compound; system; method; remark; O K-edge XANES peak height (absolute cross section, peak 1 of 4) [Mb]; oxygen K-edge photoabsorption cross section at peak 2 of 4 [Mb]; σ_abs at the 3rd of 4 O K-edge peaks [Mb]; O K-edge XAS intensity at the top of peak 4 of 4 (as a cross section) [Mb]
underdense amorphous InGaZnO4 of density 5.53 g/cm³; O atom (neighbours Ga at 1.84 Å (which has 4 O), Zn at 1.96 Å (4 O), In at 2.15 Å (5 O)), defect-free quenched configuration #4, spectral broadening 1 eV, measured ZnO peak used as the energy calibration standard; r²SCAN with a full core hole; "not checked against measurements; a learned potential made the glass"; 1.13; 0.77; 0.53; 0.46